{"compound": "rhombohedral ordered Ca0.25Ba0.75O2", "space_group": "#148", "method": "SevenNet-l3i5 (machine-learned potential)", "volume per atom [Å^3/atom]": 17.5}
{"compound": "TiGeO4", "space_group": "P-421m", "system": "on the lattice of SnGeO4", "method": "r²SCAN", "orientationally averaged effective hole mass (harmonic average) [mₑ]": 1.728}
{"compound": "ScB12", "space_group": "Fm-3m", "system": "-2.25% biaxial strain in the (110) plane", "expt.": "unstrained ScB12 (cubic, Fm-3m): density 2.836 g/cm³ (X-ray density)", "method": "PBEsol", "volumetric mass density [g/cm³]": 3.010, "mean nearest-neighbour distance [Å]": 1.740, "minimum first-shell coordination distance d_min of B [Å]": 1.636, "distance from B to its farthest first-shell neighbor [Å]": 1.763, "out-of-plane strain ε_⊥ for the (110) orientation [%]": 0.785}
{"compound": "Al6P3As2Sb", "space_group": "C2", "system": "+3.6% shear strain between [010] and [001]", "method": "PBE+D3(BJ)", "effective mass of electrons [mₑ]": 0.29}
{"compound": "monoclinic GeHf5N8", "space_group": "#6", "method": "PET-OMAD-S+D3(BJ) (machine-learned potential)", "frequency of the lowest Γ-point optical mode (negative values denote imaginary frequencies) [cm⁻¹]": 70.29}
{"compound": "Ga4Se3S", "space_group": "P3m1", "method": "HSE06@PBE", "calculated minimum direct band gap [eV]": 1.750}
{"compound": "cubic ordered AgMg0.5Zn0.5H3", "space_group": "#225", "method": "PET-OMat-S (machine-learned potential)", "heat of formation [eV atom⁻¹]": 0.40}
{"compound": "Ga3AlO6", "space_group": "R3", "system": "-0.8% biaxial strain in the (0001) plane", "method": "GFN1-xTB (tight binding)", "volume per atom [Å^3/atom]": 10.2}
{"compound": "rhombohedral Zr2Nb3C2N3", "space_group": "#160", "system": "under biaxial strain of +2% in the (11-20) plane, other dimensions fixed", "method": "r²SCAN", "average DOS within approximately ±0.2 eV of the Fermi level [states/eV per atom]": 0.347, "strain energy E_s [meV atom⁻¹]": 17.98, "average in-plane stress (tensile positive) [GPa]": 12.15}
{"compound": "ZnIn2SnO6", "space_group": "R-3", "method": "SevenNet-l3i5 (machine-learned potential)", "volume per atom [Å^3/atom]": 12.9}
{"compound": "SrMgF4", "space_group": "Cmc21", "system": "-1% biaxial strain in the (001) plane", "expt.": "unstrained SrMgF4 (Cmcm): density 3.9 g/cm³ (X-ray density, X-ray powder diffraction)", "method": "PBE", "cell length a [Å]": 3.934, "unit-cell parameter b [Å]": 14.59, "unit-cell edge length c [Å]": 5.754, "volumetric mass density [g/cm³]": 3.780, "mean nearest-neighbour distance [Å]": 2.066, "minimum first-shell coordination distance d_min of Sr [Å]": 2.477}
{"compound": "tetragonal Gd2NiIn8", "space_group": "#123", "method": "PBE+U", "heat of formation [eV atom⁻¹]": -0.34}
{"compound": "orthorhombic Ti4CN3", "space_group": "#65", "system": "-1% isotropic strain within the (001) plane", "method": "GFN1-xTB (tight binding)", "strain energy E_s [meV atom⁻¹]": 2.191, "average in-plane stress (tensile positive) [GPa]": -4.292}
{"compound": "cubic Ni2AlO4", "space_group": "#227", "method": "PET-OMat-S (machine-learned potential)", "volume per atom [Å^3/atom]": 9.8}
{"compound": "hexagonal Ca7La", "space_group": "#187", "system": "-2% isotropic strain within the (0001) plane", "method": "LDA+SOC", "average DOS within approximately ±0.2 eV of the Fermi level [states/eV per atom]": 1.566}
{"compound": "hexagonal TiMoN2", "space_group": "#174", "system": "+4.5% isotropic strain within the (0001) plane", "method": "r²SCAN", "average DOS within approximately ±0.4 eV of the Fermi level [states/eV per atom]": 0.184}
{"compound": "triclinic copper(II) hexafluorotitanate (CuTiF6)", "space_group": "#2", "system": "lattice parameters set to CuSnF6 values", "method": "HSEsol", "maximum local spin moment [μ_B]": 0.847}
{"compound": "monoclinic TiMoRu3Co3", "space_group": "#6", "method": "SevenNet-l3i5 (machine-learned potential)", "frequency of the lowest Γ-point optical mode (negative values denote imaginary frequencies) [cm⁻¹]": 64.68}
{"compound": "hexagonal ordered Ta0.5Nb0.5C", "space_group": "#187", "method": "PET-OMat-S (machine-learned potential)", "volume per atom [Å^3/atom]": 13.3}
{"compound": "hcp Mg", "space_group": "P63/mmc", "system": "-2.4% biaxial strain in the (11-20) plane", "method": "PBEsol", "remark": "doubtful", "strain energy E_s [meV atom⁻¹]": 6.964}
{"compound": "tetragonal TeSe2", "space_group": "#96", "system": "-1% isotropic strain within the (110) plane", "method": "PBEsol", "effective mass of electrons [mₑ]": 0.22}
{"compound": "SrZnVO4", "space_group": "I4mm", "method": "PET-OMat-S (machine-learned potential)", "volume per atom [Å^3/atom]": 13.0}
{"compound": "orthorhombic TaMo6", "space_group": "#69", "method": "PET-MAD-S 1.6 (machine-learned potential)", "heat of formation [eV atom⁻¹]": -0.03}
{"compound": "4H-silicon", "system": "+2% isotropic strain within the (11-20) plane", "expt.": "unstrained Si (Fd-3m): hole mass 0.49 m_e (300 K)", "method": "PBE", "orientationally averaged effective hole mass (harmonic average) [mₑ]": 0.265, "strain energy E_s [meV atom⁻¹]": 9.985, "average in-plane stress (tensile positive) [GPa]": 3.883}
{"compound": "Fe2OTe", "system": "nanosheet", "method": "revPBE", "remark": "doubtful: the cells may differ in a second way, such as a distortion that only some of them made, so their differences needn't come from the stated change", "average DOS within approximately ±0.2 eV of the Fermi level [states/eV per atom]": 0.549, "DOS spin polarization near E_F [%]": -31.45, "maximum local spin moment [μ_B]": 2.715}
{"compound": "rhombohedral germanium telluride", "system": "-1.6% isotropic strain within the (0001) plane", "expt.": "unstrained GeTe (R3m): density 6.2 g/cm³ (approximate); unstrained GeTe (rhombohedral, R3m): a = 4.156, c = 10.663 Å (hexagonal axes)", "method": "PBEsol", "cell length a [Å]": 4.096, "unit-cell edge length c [Å]": 10.63, "volumetric mass density [g/cm³]": 6.461, "mean nearest-neighbour distance [Å]": 2.810, "minimum first-shell coordination distance d_min of Ge [Å]": 2.810, "distance from Ge to its farthest first-shell neighbor [Å]": 3.113}
{"compound": "InGa4AlSb6", "space_group": "Cm", "system": "+1.5% biaxial strain in the (001) plane", "method": "r²SCAN", "strain energy E_s [meV atom⁻¹]": 3.896, "average in-plane stress (tensile positive) [GPa]": 1.400}
{"compound": "orthorhombic Zr2O3S", "space_group": "#25", "system": "lattice parameters set to Zr2O3Se values", "method": "HSE06@PBE", "calculated electronic band gap [eV]": 3.21}
{"compound": "antifluorite Na2S", "space_group": "Fm-3m", "system": "+1% biaxial strain in the (001) plane", "method": "PBE0@PBE", "calculated electronic band gap [eV]": 4.01}
{"compound": "W2S3Se", "space_group": "P3m1", "method": "PBE+D3(BJ)", "volume per atom [Å^3/atom]": 18.0}
{"compound": "orthorhombic ordered Ge0.5Si0.5O2", "space_group": "#65", "system": "under uniaxial strain of +3% in the [010] direction, other dimensions fixed", "method": "HSE06", "calculated minimum direct band gap [eV]": 4.289}
{"compound": "cubic CoPt", "space_group": "#221", "expt.": "CoPt (tetragonal, P4/mmm): saturation moment per atom 1.18 μB (low temperature)", "method": "PBE", "net spin moment [μB per atom]": 1.14}